Calculated properties

Calculations on the reaction Ni* + Cl* + CH3SH(g) → Ni(SCH3)* + HCl(g) at a top Ni atom (originally bonded to 5 Cl) on (10-14) facet of NiCl<sub>2</sub> (surface unit cell of 1.44 nm²) with r²SCAN+rVV10 (remark: not checked against measurements) yield a reaction energy of the ligand's uptake of 0.02 eV.
Calculations on the reaction Hf(CF3COO)2* + F* + CF3COOH(g) → Hf(CF3COO)3* + HF(g) at a top Hf atom (originally bonded to 6 F) on (100) facet of HfF<sub>4</sub> (surface unit cell of 1.52 nm²) with rev-vdW-DF2//r²SCAN+rVV10 (remark: not checked against measurements) yield a reaction energy of the ligand's uptake of -0.30 eV.
Calculations on the reaction Zr* + F* + Zn(C2H5)2(g) → Zr(C2H5)* + ZnF(C2H5)(g) at the added Zr atom (originally bonded to 6 F) on β-ZrF<sub>4</sub>(100) with one ZrF<sub>4</sub> adunit (surface unit cell of 1.54 nm²) with rev-vdW-DF2//r²SCAN+rVV10 (remark: not checked against measurements) yield a reaction energy of the ligand's uptake of 0.80 eV.
Calculations on the reaction Al(Me2amd)* + F* + H(Me2amd)(g) → Al(Me2amd)2* + HF(g) (Me2amd = N,N'-dimethylacetamidinate) at a top Al atom (originally bonded to 3 O and 3 F) on fluorinated α-Al<sub>2</sub>O<sub>3</sub>(0001) with 15.3 F/nm² (surface unit cell of 1.37 nm²) with ωB97M-V//r²SCAN+rVV10 (remark: not checked against measurements) yield a reaction energy of the ligand's uptake of 0.47 eV.
Calculations on the reaction HfCl2* + F* + SiCl4(g) → HfCl3* + SiFCl3(g) at a top Hf atom (originally bonded to already come out onto the surface, 6.3 Å from its site, and has 6 F) on F-terminated m-HfO<sub>2</sub>(-111) (18.3 F nm⁻²) (with surface reconstruction, 1.31 nm² surface cell) with HSE06-D3(BJ)//r²SCAN+rVV10 (remark: not checked against measurements; the surface has many rebuilt forms, and lower ones may exist; the surface is metastable, as it has a lower form) yield a reaction energy of the ligand's uptake of -0.29 eV.
Calculations on the reaction Ga(hfac)* + F* + Hhfac(g) → Ga(hfac)2* + HF(g) at a top Ga atom (originally bonded to 6 F) on sixfold-coordinated site on GaF<sub>3</sub>(01-12) (surface unit cell of 2.01 nm²) with HSE06-D3(BJ)//r²SCAN+rVV10 (remark: not checked against measurements; a state may be metastable) yield a reaction energy of the ligand's uptake of 0.42 eV.
Calculations on the reaction La* + F* + C2H6(g) → La(C2H5)* + HF(g) at a top La atom (originally bonded to 9 F) on LaF3(0001) (1.33 nm² cell) with r²SCAN+rVV10 (remark: not checked against measurements) yield a reaction energy of the ligand's uptake of 3.00 eV.
Calculations on the reaction Hf(acac)3* + Cl* + Hacac(g) → Hf(acac)4* + HCl(g) at a top Hf atom (originally bonded to 4 O and 3 Cl) on HfO<sub>2</sub>(-111) (monoclinic, chlorinated surface, 9.2 Cl/nm²) (surface unit cell of 1.31 nm²) with HSE06-D3(BJ)//r²SCAN+rVV10 (remark: not checked against measurements; a state may be metastable; crowded by its periodic images; includes the strain of a crowded layer; may include a rearrangement of the surface) yield a reaction energy of the ligand's uptake of 0.31 eV.
With HSE06-D3(BJ)//r²SCAN+rVV10, we obtain for the reaction Si* + F* + SiI4(g) → SiI* + SiFI3(g) at a top Si atom (originally bonded to 3 O and 1 F) on α-cristobalite SiO<sub>2</sub>(101), θ(F) = 4.9 nm⁻² (surface unit cell of 1.63 nm²) (remark: not checked against measurements) a reaction energy of the ligand's uptake of 0.16 eV.
With RPBE//r²SCAN+rVV10, we obtain for the reaction Hf* + F* + Al(CH3)3(g) → Hf(CH3)* + AlF(CH3)2(g) at a top Hf atom (originally bonded to 6 F) on (100) facet of HfF<sub>4</sub> (surface unit cell of 1.52 nm²) (remark: not checked against measurements) a reaction energy of the ligand's uptake of 0.32 eV.
Calculations on the reaction Al(HCOO)2* + F* + HCOOH(g) → Al(HCOO)3* + HF(g) at a top Al atom (originally bonded to 5 F) on five-coordinate site of α-AlF<sub>3</sub>(01-12) (surface unit cell of 1.92 nm²) with RPBE//r²SCAN+rVV10 (remark: not checked against measurements; a state may be metastable) yield a reaction energy of the ligand's uptake of 0.94 eV.
With rev-vdW-DF2//r²SCAN+rVV10, we obtain for the reaction Cu* + HCOOH(g) → Cu(HCOO)* + H* (on O) at a top Cu atom (originally bonded to 3 O) on clean CuO(111) surface (surface unit cell of 1.39 nm²) (remark: not checked against measurements; its electronic state is in doubt; r2SCAN+rVV10 distorts this crystal's cell) a reaction energy of the ligand's uptake of -1.55 eV.
With ωB97M-V//r²SCAN+rVV10, we obtain for the reaction Sn* + F* + CH4(g) → Sn(CH3)* + HF(g) at a top Sn atom (originally bonded to 6 F) on SnF4(001) (1.65 nm² cell) (remark: not checked against measurements) a reaction energy of the ligand's uptake of 0.03 eV.
With rev-vdW-DF2//r²SCAN+rVV10, we obtain for the reaction La* + HCOOH(g) → La(HCOO)* + H* (on O) at a top La atom (originally bonded to 6 O) on pristine (0001) facet of h-La<sub>2</sub>O<sub>3</sub> (surface unit cell of 1.20 nm²) (remark: not checked against measurements) a reaction energy of the ligand's uptake of -1.69 eV.
Calculations on the reaction Ga* + PEt3(g) → Ga(PEt3)* at a top Ga atom (originally bonded to 3 F and 2 O) on (010) surface of fluorinated β-Ga<sub>2</sub>O<sub>3</sub>, 11.6 F atoms/nm² (surface unit cell of 1.37 nm²) with HSE06-D3(BJ)//r²SCAN+rVV10 (remark: not checked against measurements; the surface is metastable, as it has a lower form) yield a reaction energy of the ligand's uptake of -2.68 eV.
With RPBE//r²SCAN+rVV10, we obtain for the reaction Zn* + N2H4(g) → Zn(N2H4)* at a top Zn atom (originally bonded to 4 F and 1 O) on fluorine-passivated wurtzite ZnO(10-10) with 11.9 fluorine atoms per nm² (surface unit cell of 1.34 nm²) (remark: not checked against measurements; the surface is metastable, as it has a lower form) a reaction energy of the ligand's uptake of -0.44 eV.
Calculations on the reaction Mg* + Cl* + H(Me2amd)(g) → Mg(Me2amd)* + HCl(g) (Me2amd = N,N'-dimethylacetamidinate) at a top Mg atom (originally bonded to 5 Cl) on (10-14) facet of MgCl<sub>2</sub> (surface unit cell of 1.56 nm²) with r²SCAN+rVV10 (remark: not checked against measurements) yield a reaction energy of the ligand's uptake of 0.41 eV.
With rev-vdW-DF2//r²SCAN+rVV10, we obtain for the reaction Cu(C2H5)* + Cl* + C2H6(g) → Cu(C2H5)2* + HCl(g) at a top Cu atom (originally bonded to 4 Cl) on CuCl2(001) (1.67 nm² cell) (remark: not checked against measurements; a lower magnetic state may exist; a state may be metastable; an electron also moves, which the equation doesn't show; its electronic state is in doubt) a reaction energy of the ligand's uptake of 1.39 eV.
With r²SCAN+rVV10, we obtain for the reaction In(acac)* + F* + Hacac(g) → In(acac)2* + HF(g) at a top In atom (originally bonded to 3 O and 3 F) on fluorinated bixbyite In2O3(111), with 3.4 F per nm² (1.78 nm² cell) (remark: not checked against measurements; a state may be metastable) a reaction energy of the ligand's uptake of 0.22 eV.
Calculations on the reaction InH2* + F* + H2(g) → InH3* + HF(g) at a top In atom (originally bonded to 6 F) on InF3(01-12) (1.17 nm² cell) with ωB97M-V//r²SCAN+rVV10 (remark: not checked against measurements; a state may be metastable) yield a reaction energy of the ligand's uptake of 1.11 eV.
Calculations on the reaction ZnCl* + F* + SiCl4(g) → ZnCl2* + SiFCl3(g) at the added Zn atom (originally bonded to 5 F) on (110) ZnF<sub>2</sub> with one additional ZnF<sub>2</sub> unit (surface unit cell of 1.65 nm²) with RPBE//r²SCAN+rVV10 (remark: not checked against measurements) yield a reaction energy of the ligand's uptake of -0.68 eV.
With rev-vdW-DF2//r²SCAN+rVV10, we obtain for the reaction Sn(hfac)* + F* + Hhfac(g) → Sn(hfac)2* + HF(g) at a top Sn atom (originally bonded to 5 O and 1 F) on fluorine-terminated rutile SnO<sub>2</sub>(110) at 9.3 F nm⁻² (surface unit cell of 1.29 nm²) (remark: not checked against measurements; a state may be metastable; crowded by its periodic images; sensitive to the slab's thickness) a reaction energy of the ligand's uptake of 1.50 eV.
Calculations on the reaction Y* + pyridine(g) → Y(py)* (py = pyridine) at a top Y atom (originally bonded to 8 F) on (010) facet of YF<sub>3</sub> (surface unit cell of 1.66 nm²) with r²SCAN+rVV10 (remark: not checked against measurements) yield a reaction energy of the ligand's uptake of -1.16 eV.
Calculations on the reaction MgCl* + F* + HCl(g) → MgCl2* + HF(g) at a top Mg atom (originally bonded to 5 F) on (110) facet of MgF<sub>2</sub> (surface unit cell of 1.58 nm²) with HSE06-D3(BJ)//r²SCAN+rVV10 (remark: not checked against measurements; a state may be metastable) yield a reaction energy of the ligand's uptake of 0.16 eV.